V4Cr3Ga [P4/mmm], neutral Cr vacancy (site 1 of 3), 32-atom cell, from the pure elements
functional: DFT-HSE06
remark: doubtful: it includes the strain energy of another functional's geometry
defect formation energy: 2.1 eV

tetragonal Cu2Pd3W [P4/mmm], substitutional chromium on the tungsten site (Cr_W), 1 out of 4
functional: DFT (LDA)
remark: doubtful
net spin moment of the cell: 1.296 μB

tetragonal Pt4CaSi2 [P4_2/mnm], substitutional sodium on the calcium site (Na_Ca), 1 out of 4
functional: AM05
remark: doubtful: it includes the strain energy of another functional's geometry
substitution energy: 1.9 eV

hexagonal MoTe2 [P6_3mc], atomically thin sheet, 2-layer slab
functional: rVV10
cleavage energy: 0.5 J/m²

trigonal Pt6YB2 [P-31m], substitutional gallium on the boron site (Ga_B), 1 out of 6
functional: DFT-HSE06
substitution energy: 1.5 eV

orthorhombic NiCo3Ti4 [Amm2]
functional: DFT-PBEsol
bulk modulus: 184 GPa

orthorhombic In8PAs6Sb [Fmm2], substitutional germanium on the indium site (Ge_In) (next to 2 As, 1 P and 1 Sb), 1 out of 16
functional: r2SCAN+SOC
remark: doubtful: it includes the strain energy of another functional's geometry
substitution energy: 1.3 eV

tetragonal Ru6Nb3TaCa2 [I4mm]
functional: SevenNet-l3i5 (machine-learned potential)
volume: 17 Å³ per atom